Simulation summary

At the DFT (r2SCAN) level, antipolar orthorhombic (Pbca) Hf0.5Zr0.5O2 with Ce on 37.5% of the cation sites (stress-free, one quasi-random Ce12Hf10Zr10O64 cell) (remark: not checked against measurements) shows a theoretical band gap (counting any defect levels) of 2.15 eV. At the r2SCAN+rVV10 level, the 180° domain wall on (21-30) in wurtzite GaN (an IDB* with a kink every 2½ cells, whose step moves those kinks, at -2% biaxial strain across the polar axis) (remark: not checked against measurements; small changes of the gap are unreliable) shows a theoretical band gap (of a single domain, on the supercell's k-mesh) of 2.44 eV, a theoretical band gap (with the walls, on the supercell's k-mesh) of 2.51 eV, a valence band edge relative to a single domain's of -0.02 eV and a conduction band edge relative to a single domain's of 0.05 eV. At the HSE06 on r2SCAN+rVV10 geometries level, wurtzite GaN containing 16.7 at.% boron relative to total cations (stress-free, single Ga40B8N48 special quasirandom structure, collective polarization reversal through the hexagonal-BN-like intermediate) shows a theoretical band gap (at the transition state) of 2.85 eV. According to HSE06 on r2SCAN+rVV10 geometries, polar orthorhombic (Pca21) HfO2 with Sr on 3.12% of the cation sites and compensating vacancies on 1.56% of the O sites ((111) film at +3% biaxial strain, one quasi-random Hf31SrO63 cell, lowest unconstrained path found for polarization reversal in 32 formula units) has a theoretical band gap (at the transition state) of 5.64 eV. At the HSE06 on r2SCAN+rVV10 geometries level, Pca21-phase HfO2 with calcium on 3.12% of its cation sites, 1.56% of its O sites vacant to compensate and a further 1.56% vacant without compensation (cell relaxed to zero stress, single Hf31CaO62 SQS, all units switched together through Pbcm, oxygen penetrating the cation planes) shows a theoretical band gap (at the transition state) of 2.14 eV. At the HSE06 on r2SCAN+rVV10 geometries level, the antipolar Pbca phase of ZrO2 (polar-phase (001) in-plane lattice, ε_∥ = -1%, this phase in its lowest-energy epitaxial orientation) (remark: not checked against measurements) shows a theoretical band gap of 5.50 eV. At the DFT (PBEsol) level, Sr-substituted polar orthorhombic ZrO2 with Sr on 3.12% of cation sites and 1.56% of the O sites vacant to compensate it (film orientation (111), -1% biaxial strain, Zr31SrO63 simulation cell, one quasi-random structure) (remark: not checked against measurements) shows a theoretical band gap (counting any defect levels) of 3.52 eV. According to DFT (PBEsol), polar orthorhombic (Pca21) ZrO2 with S on 3.12% of the anion sites (supercell of Zr32O62S2, σ_ij = 0 for all components) (remark: not checked against measurements) has a theoretical band gap (counting any defect levels) of 2.41 eV.